Simulation summary

Within PET-OMAD-S+D3(BJ) (machine-learned potential), BaSrHf2O6 in P4/mmm (P4/mmm order with 67% unlike pairs) is found to have an energy relative to the P4/mmm ordering with 33% unlike pairs of 1.776 meV per atom.
Within LDA, KLaTi2O6 in P4/mmm (P4/mmm order with 67% unlike pairs) is found to have an energy relative to the P4/mmm ordering with 33% unlike pairs of 19.99 meV per atom.
tetragonal Mg₆AuAg intermetallic in P4/mmm (P4/mmm ordering, 67% unlike pairs) was studied in r²SCAN+D4 (remark: doubtful: it includes the strain energy of another functional's geometry), where its energy relative to the P4/mmm ordering with 33% unlike pairs equals 2.102 meV per atom.